r²SCAN+rVV10 with HSE06 band edges gives P63/mmc WSe2(0001) on P-3m1 ZrSe2(0001) a VBO (film relative to the substrate) of 0.58 eV and a CBO (film relative to the substrate) of 1.15 eV.